Relaxed structures from a DFT study of Bi at the coincidence interface of Mo(110) with TiN(001)

They can include metastable forms and reference structures, such as a clean host or a free molecule. Learned potentials proposed many of the starting structures, and made any amorphous part.

A periodic cell (BiMo69N40Ti40), relaxed in r2SCAN with the first 32 atoms held:
150
Lattice="8.1857 0 0 1.819 10.29 0 0 0 22.2019" pbc="T T T"
N 4.09 0.006 18.455
N 6.087 2.063 18.514
N 3.911 8.24 18.514
N 8.182 0.006 18.633
Ti 6.169 0.065 18.627
Ti 4.034 2.012 18.583
Ti 6.021 4.099 18.626
Ti 3.978 6.204 18.626
Ti 5.964 8.291 18.583
Ti 3.829 10.238 18.627
N 2.019 2.012 18.674
Ti 8.172 2.114 18.725
N 4.009 4.093 18.707
N 8.087 4.115 18.713
Ti 1.993 4.153 18.685
N 1.911 6.188 18.713
N 5.989 6.21 18.707
Ti 8.005 6.15 18.685
Ti 1.826 8.189 18.725
N 7.979 8.291 18.674
Mo 4.085 3.926 20.912
Mo 5.914 6.377 20.912
Mo 2.296 1.406 21.02
Mo 7.702 8.897 21.02
Mo 7.676 1.219 21.227
Mo 5.025 1.287 21.184
Mo 6.89 3.856 21.203
Mo 3.109 6.447 21.203
Mo 4.973 9.016 21.184
Mo 2.322 9.084 21.227
Mo 1.296 3.853 21.275
Mo 8.702 6.45 21.275
Mo 3.182 2.59 1.112
Mo 5.885 2.566 1.1
Mo 2.306 5.128 1.149
Mo 5.007 5.135 1.095
Mo 7.702 5.144 1.149
Mo 4.121 7.706 1.094
Mo 6.822 7.682 1.109
Mo 5.912 10.283 1.065
Mo 1.375 0.031 1.159
Mo 0.458 2.537 1.172
Mo 9.545 7.735 1.171
Mo 8.63 10.24 1.157
Mo 2.295 1.261 3.345
Mo 3.199 6.409 3.348
Mo 5.018 8.979 3.348
Mo 7.72 8.983 3.345
Mo 5.003 1.264 3.354
Mo 7.725 1.264 3.36
Mo 1.375 3.828 3.369
Mo 4.103 3.837 3.35
Mo 6.815 3.834 3.357
Mo 5.91 6.407 3.353
Mo 8.644 6.405 3.355
Mo 2.285 8.986 3.368
Mo 0.471 2.54 5.555
Mo 3.2 2.544 5.592
Mo 5.929 2.546 5.564
Mo 2.284 5.115 5.565
Mo 5.01 5.119 5.592
Mo 7.735 5.107 5.57
Mo 1.37 7.67 5.555
Mo 4.108 7.673 5.563
Mo 6.826 7.662 5.584
Mo 3.201 10.242 5.554
Mo 5.904 10.243 5.564
Mo 8.638 10.243 5.581
Mo 7.842 1.184 7.783
Mo 2.218 1.257 7.779
Mo 1.372 3.782 7.813
Mo 6.919 3.849 7.798
Mo 4.09 3.949 7.836
Mo 3.127 6.385 7.762
Mo 5.932 6.363 7.842
Mo 8.679 6.4 7.782
Mo 4.948 8.867 7.847
Mo 7.75 8.858 7.764
Mo 2.285 8.963 7.786
Bi 5.043 1.254 8.049
Mo 8.285 2.475 9.989
Mo 1.611 7.926 10.04
Mo 3.645 10.106 9.954
Mo 8.446 10.162 10.009
Mo 3.467 2.37 10.052
Mo 5.811 4.185 10.12
Mo 2.107 4.591 10.113
Mo 7.799 5.881 10.125
Mo 4.232 6.329 10.1
Mo 6.202 8.257 10.062
Ti 4.074 0.041 12.015
Ti 0.008 0.022 12.129
N 6.144 0.037 12.128
N 4.003 2.092 12.142
Ti 6.071 2.088 12.08
Ti 3.903 8.271 12.146
N 2.029 0.03 12.165
Ti 1.954 2.108 12.161
N 8.119 2.098 12.179
Ti 8.079 4.141 12.207
Ti 3.968 4.178 12.228
Ti 5.988 6.207 12.241
N 1.856 8.239 12.227
Ti 7.993 8.233 12.171
N 5.962 8.28 12.222
N 6.015 4.132 12.267
N 1.925 4.181 12.29
Ti 1.889 6.215 12.276
N 3.947 6.234 12.267
N 8.022 6.188 12.293
N 4.082 0.03 14.23
Ti 2.036 0.022 14.275
Ti 6.129 0.035 14.256
N 8.171 0.026 14.294
N 1.99 2.081 14.325
Ti 4.03 2.072 14.274
N 6.08 2.079 14.266
Ti 8.126 2.081 14.29
Ti 6.028 4.122 14.345
Ti 1.851 8.258 14.331
N 3.901 8.262 14.3
Ti 5.952 8.28 14.308
N 7.995 8.261 14.331
Ti 1.943 4.144 14.377
N 3.986 4.139 14.364
N 8.078 4.139 14.364
N 1.897 6.199 14.382
Ti 3.953 6.21 14.362
N 5.99 6.199 14.371
Ti 8.026 6.194 14.381
N 2.036 0.016 16.446
Ti 4.086 0.02 16.443
N 6.134 0.018 16.439
N 4.04 2.069 16.444
Ti 8.177 0.019 16.485
Ti 1.985 2.062 16.506
Ti 6.095 2.06 16.46
N 8.135 2.068 16.483
N 1.945 4.127 16.538
Ti 3.99 4.119 16.535
N 6.043 4.13 16.498
Ti 8.091 4.116 16.521
Ti 1.895 6.2 16.513
N 3.946 6.188 16.506
Ti 6.001 6.196 16.537
N 8.044 6.193 16.539
N 1.854 8.255 16.498
Ti 3.896 8.262 16.463
N 5.951 8.253 16.454
Ti 8.005 8.262 16.514

A periodic cell (BiMo69N40Ti40), relaxed in r2SCAN with the first 32 atoms held:
150
Lattice="8.1857 0 0 1.819 10.29 0 0 0 22.2019" pbc="T T T"
N 4.09 0.006 18.455
N 6.087 2.063 18.514
N 3.911 8.24 18.514
N 8.182 0.006 18.633
Ti 6.169 0.065 18.627
Ti 4.034 2.012 18.583
Ti 6.021 4.099 18.626
Ti 3.978 6.204 18.626
Ti 5.964 8.291 18.583
Ti 3.829 10.238 18.627
N 2.019 2.012 18.674
Ti 8.172 2.114 18.725
N 4.009 4.093 18.707
N 8.087 4.115 18.713
Ti 1.993 4.153 18.685
N 1.911 6.188 18.713
N 5.989 6.21 18.707
Ti 8.005 6.15 18.685
Ti 1.826 8.189 18.725
N 7.979 8.291 18.674
Mo 4.085 3.926 20.912
Mo 5.914 6.377 20.912
Mo 2.296 1.406 21.02
Mo 7.702 8.897 21.02
Mo 7.676 1.219 21.227
Mo 5.025 1.287 21.184
Mo 6.89 3.856 21.203
Mo 3.109 6.447 21.203
Mo 4.973 9.016 21.184
Mo 2.322 9.084 21.227
Mo 1.296 3.853 21.275
Mo 8.702 6.45 21.275
Mo 4.098 0.015 1.054
Mo 1.378 0.059 1.147
Mo 3.184 2.619 1.102
Mo 5.883 2.59 1.091
Mo 2.312 5.156 1.143
Mo 5.009 5.159 1.083
Mo 7.704 5.165 1.144
Mo 4.125 7.731 1.085
Mo 6.827 7.706 1.101
Mo 8.637 10.265 1.146
Mo 0.464 2.566 1.166
Mo 9.547 7.758 1.161
Mo 2.303 1.31 3.329
Mo 5.011 1.32 3.331
Mo 7.726 1.32 3.339
Mo 4.109 3.879 3.339
Mo 6.822 3.885 3.346
Mo 3.206 6.445 3.335
Mo 5.914 6.455 3.337
Mo 8.655 6.453 3.34
Mo 2.297 9.028 3.343
Mo 5.018 9.028 3.331
Mo 7.725 9.031 3.334
Mo 1.374 3.88 3.353
Mo 4.102 0.04 5.538
Mo 6.838 0.037 5.548
Mo 1.363 0.061 5.529
Mo 1.387 7.743 5.535
Mo 6.852 7.72 5.54
Mo 4.115 7.761 5.536
Mo 0.483 2.601 5.552
Mo 3.206 2.615 5.583
Mo 5.92 2.602 5.56
Mo 2.297 5.187 5.557
Mo 5.022 5.173 5.582
Mo 7.744 5.172 5.551
Mo 4.951 9.084 7.6
Mo 7.825 9.069 7.659
Mo 2.326 1.334 7.783
Mo 7.772 1.311 7.776
Mo 1.358 3.868 7.772
Mo 4.095 3.914 7.838
Mo 6.909 3.903 7.756
Mo 5.909 6.369 7.76
Mo 3.145 6.452 7.761
Mo 8.693 6.502 7.78
Mo 2.31 9.069 7.777
Mo 5.06 1.381 7.853
Bi 6.248 8.279 9.85
Mo 6.477 0.225 9.919
Mo 8.389 2.391 10.006
Mo 1.765 7.865 9.996
Mo 3.523 10.277 9.982
Mo 3.768 2.024 10.057
Mo 5.76 4.028 10.092
Mo 2.203 4.464 10.102
Mo 7.892 5.707 10.069
Mo 4.168 6.141 10.147
Ti 6.085 2.036 12.129
Ti 7.969 8.215 12.105
Ti 5.904 10.266 12.074
N 7.96 10.281 12.143
Ti 9.986 10.27 12.116
N 4.027 2.028 12.218
Ti 1.994 2.068 12.151
N 8.142 2.067 12.204
Ti 3.995 4.105 12.237
Ti 8.086 4.105 12.21
Ti 1.886 6.186 12.216
N 8.029 6.15 12.234
N 1.84 8.215 12.197
Ti 3.92 8.222 12.185
N 3.835 10.274 12.159
N 1.957 4.128 12.275
N 6.033 4.084 12.26
N 3.951 6.175 12.283
Ti 6.002 6.177 12.268
N 5.93 8.22 12.437
N 4.085 0.002 14.265
Ti 4.035 2.038 14.311
N 6.088 2.045 14.288
N 1.991 2.051 14.325
Ti 8.138 2.054 14.312
Ti 1.844 8.23 14.311
N 3.888 8.231 14.319
N 8.001 8.228 14.333
Ti 3.853 10.281 14.275
Ti 7.955 10.287 14.285
N 9.997 10.285 14.288
Ti 1.952 4.114 14.365
N 3.994 4.11 14.37
Ti 6.036 4.093 14.351
N 8.085 4.114 14.359
N 1.898 6.17 14.36
Ti 3.95 6.179 14.357
N 5.991 6.162 14.386
Ti 8.034 6.171 14.356
Ti 5.958 8.237 14.402
N 2.036 0.004 16.453
Ti 4.085 0.004 16.451
N 6.138 0.001 16.451
Ti 8.179 0.003 16.486
Ti 6.1 2.047 16.46
Ti 1.985 2.052 16.514
N 4.041 2.057 16.456
N 8.138 2.053 16.49
N 1.946 4.114 16.534
Ti 3.989 4.109 16.537
N 6.046 4.114 16.504
Ti 8.097 4.104 16.514
Ti 1.894 6.184 16.516
N 3.945 6.174 16.507
Ti 6.003 6.176 16.54
N 8.045 6.177 16.533
N 1.853 8.239 16.492
Ti 3.889 8.244 16.472
N 5.953 8.236 16.502
Ti 8.011 8.244 16.529

A periodic cell (BiMo69N40Ti40), relaxed in r2SCAN with the first 32 atoms held:
150
Lattice="8.1857 0 0 1.819 10.29 0 0 0 22.2019" pbc="T T T"
N 4.09 0.006 18.455
N 6.087 2.063 18.514
N 3.911 8.24 18.514
N 8.182 0.006 18.633
Ti 6.169 0.065 18.627
Ti 4.034 2.012 18.583
Ti 6.021 4.099 18.626
Ti 3.978 6.204 18.626
Ti 5.964 8.291 18.583
Ti 3.829 10.238 18.627
N 2.019 2.012 18.674
Ti 8.172 2.114 18.725
N 4.009 4.093 18.707
N 8.087 4.115 18.713
Ti 1.993 4.153 18.685
N 1.911 6.188 18.713
N 5.989 6.21 18.707
Ti 8.005 6.15 18.685
Ti 1.826 8.189 18.725
N 7.979 8.291 18.674
Mo 4.085 3.926 20.912
Mo 5.914 6.377 20.912
Mo 2.296 1.406 21.02
Mo 7.702 8.897 21.02
Mo 7.676 1.219 21.227
Mo 5.025 1.287 21.184
Mo 6.89 3.856 21.203
Mo 3.109 6.447 21.203
Mo 4.973 9.016 21.184
Mo 2.322 9.084 21.227
Mo 1.296 3.853 21.275
Mo 8.702 6.45 21.275
Mo 1.379 0.043 1.146
Mo 4.098 0.002 1.054
Mo 3.187 2.601 1.1
Mo 5.89 2.577 1.089
Mo 2.312 5.14 1.142
Mo 5.009 5.149 1.086
Mo 7.704 5.153 1.143
Mo 4.128 7.719 1.087
Mo 6.831 7.692 1.1
Mo 8.637 10.25 1.146
Mo 0.468 2.547 1.159
Mo 9.552 7.744 1.163
Mo 2.305 1.281 3.33
Mo 5.011 1.289 3.332
Mo 7.736 1.286 3.349
Mo 1.38 3.861 3.339
Mo 4.116 3.856 3.333
Mo 6.832 3.859 3.337
Mo 3.209 6.426 3.341
Mo 5.916 6.424 3.332
Mo 8.657 6.43 3.345
Mo 2.305 8.997 3.344
Mo 5.028 8.993 3.329
Mo 7.731 9.004 3.33
Mo 4.116 0.004 5.534
Mo 0.488 2.565 5.537
Mo 5.921 2.571 5.547
Mo 1.391 7.707 5.539
Mo 3.231 10.276 5.547
Mo 8.67 10.265 5.529
Mo 3.197 2.59 5.555
Mo 2.301 5.141 5.55
Mo 5.027 5.142 5.574
Mo 7.746 5.131 5.56
Mo 4.124 7.714 5.552
Mo 6.843 7.694 5.557
Mo 7.838 1.29 7.665
Mo 4.988 1.369 7.678
Mo 3.153 6.417 7.747
Mo 7.734 8.911 7.659
Mo 2.332 1.277 7.773
Mo 1.39 3.832 7.779
Mo 4.127 3.889 7.802
Mo 6.915 3.862 7.79
Mo 5.937 6.379 7.818
Mo 8.696 6.438 7.784
Mo 5.019 8.939 7.819
Mo 2.336 9.008 7.772
Bi 6.37 0.232 9.839
Mo 8.41 2.53 9.933
Mo 3.702 2.128 10.041
Mo 1.655 7.864 10
Mo 3.735 10.114 9.964
Mo 5.731 4.097 10.091
Mo 2.209 4.531 10.071
Mo 7.759 5.877 10.102
Mo 4.269 6.368 10.069
Mo 6.2 8.224 10.104
Ti 4.087 0.011 12.121
Ti 8.145 0.02 12.083
Ti 1.973 2.078 12.118
Ti 6.081 2.053 12.132
N 2.01 0.013 12.184
N 4.007 2.064 12.194
N 8.132 2.084 12.156
Ti 8.082 4.119 12.185
Ti 3.978 4.152 12.21
Ti 1.883 6.201 12.196
Ti 5.992 6.179 12.223
N 1.833 8.236 12.184
N 5.95 8.249 12.244
Ti 7.989 8.238 12.229
Ti 3.885 8.264 12.15
N 6.021 4.103 12.258
N 1.945 4.154 12.264
N 3.948 6.215 12.264
N 8.025 6.168 12.282
N 7.925 10.283 12.428
Ti 2.021 0.011 14.293
N 4.066 0.012 14.286
N 8.177 0.013 14.306
N 1.986 2.07 14.312
Ti 4.03 2.058 14.29
N 6.083 2.074 14.299
Ti 8.133 2.07 14.304
N 8.082 4.122 14.35
Ti 1.846 8.249 14.309
N 3.892 8.248 14.299
Ti 5.943 8.256 14.32
Ti 6.135 0.016 14.387
Ti 1.949 4.131 14.364
N 3.988 4.126 14.358
Ti 6.029 4.114 14.352
N 1.895 6.188 14.357
Ti 3.944 6.197 14.356
N 5.989 6.184 14.368
Ti 8.032 6.17 14.374
N 7.988 8.234 14.361
N 2.034 0.011 16.453
Ti 4.08 0.011 16.453
N 6.136 0.009 16.503
Ti 8.181 0.012 16.506
Ti 1.982 2.06 16.511
N 4.036 2.067 16.457
Ti 6.097 2.06 16.471
N 8.137 2.062 16.49
N 1.945 4.121 16.531
Ti 3.988 4.12 16.532
N 6.044 4.126 16.5
Ti 8.095 4.111 16.51
Ti 1.894 6.189 16.518
N 3.945 6.182 16.503
Ti 5.999 6.186 16.539
N 8.044 6.183 16.538
N 1.852 8.245 16.496
Ti 3.889 8.249 16.463
N 5.948 8.242 16.465
Ti 8.007 8.247 16.521

A periodic cell (BiMo69N40Ti40), relaxed in r2SCAN with the first 32 atoms held:
150
Lattice="8.1857 0 0 1.819 10.29 0 0 0 22.2019" pbc="T T T"
N 4.09 0.006 18.455
N 6.087 2.063 18.514
N 3.911 8.24 18.514
N 8.182 0.006 18.633
Ti 6.169 0.065 18.627
Ti 4.034 2.012 18.583
Ti 6.021 4.099 18.626
Ti 3.978 6.204 18.626
Ti 5.964 8.291 18.583
Ti 3.829 10.238 18.627
N 2.019 2.012 18.674
Ti 8.172 2.114 18.725
N 4.009 4.093 18.707
N 8.087 4.115 18.713
Ti 1.993 4.153 18.685
N 1.911 6.188 18.713
N 5.989 6.21 18.707
Ti 8.005 6.15 18.685
Ti 1.826 8.189 18.725
N 7.979 8.291 18.674
Mo 4.085 3.926 20.912
Mo 5.914 6.377 20.912
Mo 2.296 1.406 21.02
Mo 7.702 8.897 21.02
Mo 7.676 1.219 21.227
Mo 5.025 1.287 21.184
Mo 6.89 3.856 21.203
Mo 3.109 6.447 21.203
Mo 4.973 9.016 21.184
Mo 2.322 9.084 21.227
Mo 1.296 3.853 21.275
Mo 8.702 6.45 21.275
Mo 4.082 0.012 1.054
Mo 1.361 0.051 1.147
Mo 3.167 2.607 1.106
Mo 5.872 2.587 1.089
Mo 2.294 5.148 1.141
Mo 4.99 5.153 1.083
Mo 7.686 5.163 1.139
Mo 4.109 7.727 1.091
Mo 6.81 7.702 1.099
Mo 8.617 10.261 1.15
Mo 8.633 2.558 1.161
Mo 9.53 7.755 1.16
Mo 2.272 1.305 3.332
Mo 4.971 1.304 3.341
Mo 7.695 1.3 3.349
Mo 1.339 3.87 3.347
Mo 4.081 3.873 3.337
Mo 6.788 3.866 3.336
Mo 3.171 6.442 3.333
Mo 5.883 6.448 3.332
Mo 8.618 6.448 3.342
Mo 2.262 9.019 3.346
Mo 4.982 9.021 3.336
Mo 7.687 9.027 3.333
Mo 1.338 0.045 5.545
Mo 2.259 5.16 5.544
Mo 7.686 5.159 5.531
Mo 4.074 7.73 5.533
Mo 9.509 7.747 5.511
Mo 4.06 0.021 5.557
Mo 6.772 0.022 5.556
Mo 3.154 2.591 5.58
Mo 5.878 2.584 5.558
Mo 8.621 2.59 5.555
Mo 4.976 5.159 5.562
Mo 6.772 7.732 5.561
Mo 2.259 9.111 7.628
Mo 6.853 3.865 7.739
Mo 3.124 6.391 7.703
Mo 8.564 6.428 7.665
Mo 2.265 1.347 7.801
Mo 7.696 1.294 7.798
Mo 4.999 1.357 7.83
Mo 1.295 3.864 7.774
Mo 4.072 3.899 7.802
Mo 5.854 6.437 7.801
Mo 4.915 9.003 7.801
Mo 7.634 9.021 7.771
Bi 1.607 7.767 9.842
Mo 6.368 0.143 9.975
Mo 8.396 2.386 10.019
Mo 7.731 5.624 9.987
Mo 6.146 8.278 10.016
Mo 3.637 10.222 10.015
Mo 3.755 1.93 10.069
Mo 5.724 3.956 10.062
Mo 2.341 4.263 10.113
Mo 4.268 6.158 10.094
Ti 6.11 2.036 12.143
Ti 8.045 8.199 12.119
Ti 5.934 10.26 12.099
N 4.049 2.02 12.233
Ti 2.011 2.059 12.172
N 8.163 2.067 12.205
Ti 4.017 4.106 12.232
Ti 8.12 4.107 12.185
N 8.057 6.143 12.217
Ti 1.911 6.191 12.17
N 3.988 6.188 12.248
Ti 6.034 6.161 12.185
Ti 3.918 8.232 12.19
N 5.995 8.226 12.213
Ti 1.832 10.284 12.205
N 3.866 10.282 12.198
N 7.987 10.282 12.177
N 1.983 4.13 12.271
N 6.054 4.078 12.258
N 1.893 8.254 12.429
N 0.012 0.006 14.334
Ti 4.056 2.038 14.316
N 6.105 2.049 14.297
N 2.008 2.055 14.335
Ti 8.15 2.066 14.323
N 8.105 4.116 14.348
Ti 3.967 6.183 14.338
N 6.015 6.169 14.348
N 3.93 8.231 14.318
Ti 5.981 8.233 14.312
N 8.01 8.225 14.332
Ti 3.873 10.28 14.304
N 5.926 10.281 14.264
Ti 7.974 10.286 14.294
Ti 1.969 4.122 14.365
N 4.01 4.112 14.365
Ti 6.054 4.101 14.356
N 1.919 6.166 14.362
Ti 8.056 6.163 14.366
Ti 1.867 8.225 14.398
Ti 4.096 0.004 16.446
Ti 0.004 0.004 16.495
N 2.048 0.003 16.465
N 6.146 0.002 16.458
Ti 1.994 2.054 16.516
N 4.049 2.057 16.459
Ti 6.107 2.053 16.465
N 8.146 2.058 16.498
N 1.955 4.114 16.532
Ti 3.999 4.111 16.535
N 6.055 4.118 16.502
Ti 8.104 4.109 16.508
Ti 1.907 6.181 16.531
N 3.957 6.172 16.502
Ti 6.011 6.178 16.535
N 8.054 6.178 16.533
N 1.863 8.238 16.542
Ti 3.907 8.242 16.47
N 5.963 8.235 16.458
Ti 8.013 8.239 16.527

A periodic cell (BiMo69N40Ti40), relaxed in r2SCAN with the first 32 atoms held:
150
Lattice="8.1857 0 0 1.819 10.29 0 0 0 22.2019" pbc="T T T"
N 4.09 0.006 18.455
N 6.087 2.063 18.514
N 3.911 8.24 18.514
N 8.182 0.006 18.633
Ti 6.169 0.065 18.627
Ti 4.034 2.012 18.583
Ti 6.021 4.099 18.626
Ti 3.978 6.204 18.626
Ti 5.964 8.291 18.583
Ti 3.829 10.238 18.627
N 2.019 2.012 18.674
Ti 8.172 2.114 18.725
N 4.009 4.093 18.707
N 8.087 4.115 18.713
Ti 1.993 4.153 18.685
N 1.911 6.188 18.713
N 5.989 6.21 18.707
Ti 8.005 6.15 18.685
Ti 1.826 8.189 18.725
N 7.979 8.291 18.674
Mo 4.085 3.926 20.912
Mo 5.914 6.377 20.912
Mo 2.296 1.406 21.02
Mo 7.702 8.897 21.02
Mo 7.676 1.219 21.227
Mo 5.025 1.287 21.184
Mo 6.89 3.856 21.203
Mo 3.109 6.447 21.203
Mo 4.973 9.016 21.184
Mo 2.322 9.084 21.227
Mo 1.296 3.853 21.275
Mo 8.702 6.45 21.275
Mo 4.084 0.013 1.058
Mo 3.17 2.607 1.102
Mo 5.874 2.586 1.09
Mo 2.296 5.149 1.144
Mo 4.993 5.155 1.084
Mo 7.688 5.163 1.139
Mo 4.113 7.727 1.087
Mo 6.813 7.702 1.102
Mo 8.618 10.261 1.147
Mo 1.364 0.051 1.153
Mo 8.636 2.556 1.163
Mo 9.534 7.755 1.159
Mo 2.279 1.3 3.337
Mo 4.979 1.299 3.341
Mo 1.349 3.868 3.344
Mo 4.09 3.871 3.337
Mo 6.797 3.874 3.339
Mo 3.175 6.449 3.336
Mo 5.887 6.452 3.334
Mo 8.623 6.451 3.34
Mo 2.271 9.026 3.344
Mo 4.989 9.02 3.341
Mo 7.696 9.028 3.335
Mo 7.703 1.302 3.356
Mo 8.631 2.577 5.544
Mo 2.266 5.157 5.528
Mo 7.708 5.156 5.524
Mo 4.072 7.744 5.546
Mo 9.526 7.758 5.52
Mo 1.34 0.018 5.581
Mo 4.072 0.014 5.553
Mo 6.793 0.016 5.572
Mo 3.16 2.593 5.574
Mo 5.88 2.586 5.556
Mo 4.978 5.166 5.56
Mo 6.781 7.739 5.569
Mo 8.683 6.518 7.599
Mo 6.822 3.842 7.699
Mo 3.086 6.433 7.739
Mo 2.276 1.298 7.768
Mo 5.011 1.34 7.813
Mo 7.7 1.27 7.804
Mo 1.315 3.801 7.764
Mo 4.04 3.907 7.791
Mo 5.83 6.457 7.76
Mo 4.945 9.007 7.833
Mo 7.68 9.023 7.78
Mo 2.255 9.059 7.792
Bi 7.745 5.602 9.872
Mo 6.391 0.123 9.96
Mo 3.746 1.976 10.049
Mo 8.44 2.307 10.022
Mo 5.584 3.758 10.024
Mo 1.675 7.93 10.027
Mo 6.195 8.217 10.049
Mo 3.56 10.128 9.983
Mo 2.254 4.419 10.103
Mo 4.204 6.278 10.063
Ti 6.112 2.047 12.125
Ti 3.924 8.221 12.127
Ti 1.824 10.284 12.122
Ti 5.923 10.27 12.068
N 6.157 0.001 12.175
N 4.036 2.027 12.223
Ti 2.005 2.081 12.164
N 8.163 2.072 12.202
Ti 4.012 4.129 12.208
N 6.04 4.089 12.248
Ti 8.094 4.139 12.211
Ti 6.055 6.133 12.181
N 1.868 8.225 12.209
N 5.981 8.227 12.216
Ti 8.017 8.212 12.203
N 3.857 10.276 12.181
N 1.974 4.139 12.273
Ti 1.912 6.189 12.263
N 3.993 6.185 12.258
N 8.081 6.19 12.464
N 0.005 0.002 14.295
Ti 6.147 0.011 14.292
Ti 4.045 2.04 14.309
N 2.001 2.057 14.326
N 6.099 2.059 14.289
Ti 8.15 2.058 14.306
Ti 1.869 8.236 14.324
N 3.92 8.232 14.292
Ti 5.967 8.238 14.304
Ti 3.867 10.282 14.281
N 5.917 10.285 14.254
Ti 1.966 4.123 14.366
N 4.008 4.114 14.358
Ti 6.045 4.1 14.367
N 8.1 4.108 14.369
N 1.925 6.179 14.386
Ti 3.976 6.185 14.354
N 6.007 6.172 14.37
Ti 8.05 6.176 14.439
N 8.013 8.242 14.352
N 2.043 0.004 16.45
Ti 4.092 0.005 16.446
Ti 0.002 0.005 16.491
N 6.144 0.005 16.453
Ti 1.992 2.05 16.512
N 4.047 2.058 16.457
Ti 6.104 2.05 16.46
N 8.144 2.055 16.49
N 1.955 4.114 16.537
Ti 3.998 4.111 16.537
N 6.052 4.12 16.506
Ti 8.104 4.104 16.526
Ti 1.908 6.188 16.523
N 3.957 6.177 16.504
N 1.864 8.242 16.501
Ti 3.902 8.248 16.463
N 5.959 8.239 16.458
Ti 8.016 8.249 16.518
Ti 6.006 6.184 16.554
N 8.053 6.181 16.573

A periodic cell (BiMo69N40Ti40), relaxed in r2SCAN with the first 32 atoms held:
150
Lattice="8.1857 0 0 1.819 10.29 0 0 0 22.2019" pbc="T T T"
N 4.09 0.006 18.455
N 6.087 2.063 18.514
N 3.911 8.24 18.514
N 8.182 0.006 18.633
Ti 6.169 0.065 18.627
Ti 4.034 2.012 18.583
Ti 6.021 4.099 18.626
Ti 3.978 6.204 18.626
Ti 5.964 8.291 18.583
Ti 3.829 10.238 18.627
N 2.019 2.012 18.674
Ti 8.172 2.114 18.725
N 4.009 4.093 18.707
N 8.087 4.115 18.713
Ti 1.993 4.153 18.685
N 1.911 6.188 18.713
N 5.989 6.21 18.707
Ti 8.005 6.15 18.685
Ti 1.826 8.189 18.725
N 7.979 8.291 18.674
Mo 4.085 3.926 20.912
Mo 5.914 6.377 20.912
Mo 2.296 1.406 21.02
Mo 7.702 8.897 21.02
Mo 7.676 1.219 21.227
Mo 5.025 1.287 21.184
Mo 6.89 3.856 21.203
Mo 3.109 6.447 21.203
Mo 4.973 9.016 21.184
Mo 2.322 9.084 21.227
Mo 1.296 3.853 21.275
Mo 8.702 6.45 21.275
Mo 3.17 2.586 1.099
Mo 5.875 2.563 1.087
Mo 2.297 5.126 1.142
Mo 4.994 5.132 1.083
Mo 7.689 5.14 1.14
Mo 4.113 7.705 1.09
Mo 6.814 7.679 1.098
Mo 8.622 10.232 1.149
Mo 5.907 10.277 1.056
Mo 1.366 0.026 1.153
Mo 0.448 2.53 1.159
Mo 9.536 7.731 1.166
Mo 2.28 1.243 3.326
Mo 4.986 1.252 3.335
Mo 7.707 1.255 3.345
Mo 1.352 3.824 3.343
Mo 4.088 3.827 3.333
Mo 6.802 3.83 3.334
Mo 3.175 6.403 3.336
Mo 5.894 6.406 3.34
Mo 8.624 6.413 3.343
Mo 4.997 8.968 3.344
Mo 7.704 8.978 3.341
Mo 2.273 8.972 3.355
Mo 0.459 2.503 5.526
Mo 5.899 2.508 5.532
Mo 2.25 5.108 5.537
Mo 4.978 5.114 5.546
Mo 7.718 5.092 5.537
Mo 3.162 2.522 5.55
Mo 4.076 7.674 5.552
Mo 6.797 7.663 5.591
Mo 9.525 7.662 5.568
Mo 3.163 10.242 5.565
Mo 5.893 10.242 5.558
Mo 8.621 10.228 5.572
Mo 3.993 3.755 7.648
Mo 6.911 3.794 7.602
Mo 2.244 1.209 7.768
Mo 4.99 1.218 7.796
Mo 7.701 1.204 7.795
Mo 1.321 3.76 7.794
Mo 3.126 6.315 7.753
Mo 5.895 6.398 7.776
Mo 8.658 6.438 7.78
Mo 4.937 8.91 7.806
Mo 2.261 8.963 7.797
Mo 7.705 8.956 7.783
Bi 5.598 4.169 9.885
Mo 6.406 0.107 9.973
Mo 3.625 2.002 9.957
Mo 8.347 2.395 9.998
Mo 1.611 7.903 10.034
Mo 6.221 8.294 10.037
Mo 3.586 10.15 9.973
Mo 2.094 4.643 10.068
Mo 7.965 5.779 10.137
Mo 4.087 6.704 10.099
Ti 4.093 0.05 12.051
Ti 8.172 0.049 12.123
Ti 2 2.129 12.091
Ti 6.082 2.122 12.101
N 2.025 0.045 12.173
N 6.146 0.051 12.169
N 4.028 2.094 12.167
N 8.148 2.112 12.192
Ti 4.029 4.165 12.188
Ti 1.919 6.212 12.241
N 3.97 6.244 12.249
Ti 6.007 6.179 12.227
Ti 7.99 8.239 12.156
N 1.838 8.264 12.222
Ti 3.903 8.301 12.174
N 5.968 8.282 12.215
Ti 8.09 4.14 12.279
N 1.979 4.176 12.266
N 8.048 6.19 12.288
N 6.072 4.139 12.475
N 4.088 0.036 14.243
Ti 2.035 0.032 14.283
Ti 6.138 0.037 14.278
N 8.178 0.033 14.293
N 1.999 2.089 14.31
Ti 4.038 2.076 14.306
N 6.091 2.076 14.293
Ti 8.141 2.084 14.311
Ti 3.967 6.213 14.342
Ti 1.85 8.268 14.319
N 3.908 8.262 14.309
Ti 5.962 8.279 14.301
N 8.001 8.263 14.326
Ti 1.969 4.144 14.372
N 3.997 4.144 14.368
Ti 6.043 4.138 14.437
N 8.104 4.145 14.395
N 1.913 6.205 14.371
N 6.005 6.21 14.38
Ti 8.04 6.2 14.371
N 2.039 0.019 16.449
Ti 4.086 0.018 16.44
N 6.139 0.016 16.446
Ti 8.184 0.018 16.487
Ti 1.991 2.064 16.515
N 4.044 2.071 16.453
Ti 6.102 2.059 16.47
N 8.142 2.068 16.495
N 1.953 4.128 16.535
N 6.05 4.133 16.544
Ti 8.106 4.121 16.524
Ti 1.903 6.204 16.518
N 3.952 6.191 16.503
Ti 6.005 6.203 16.548
N 8.05 6.197 16.539
N 1.857 8.255 16.495
Ti 3.897 8.261 16.46
N 5.957 8.255 16.457
Ti 8.011 8.262 16.518
Ti 3.99 4.125 16.55
